Simulation summary

crystal & symmetry & case & method & remark & result \\
\hline
BaZnAl2 & R-3m, No. 166 & - & PET-MAD-S 1.6 (machine-learned potential) & - & bulk modulus 42 GPa \\
Sr2MgPoO6 & C2/m, No. 12 & bismuth-on-polonium substitution, 1 in 4 & PBEsol & doubtful & net spin moment of the cell 0.347 μB; largest spin moment on one atom 0.030 μB \\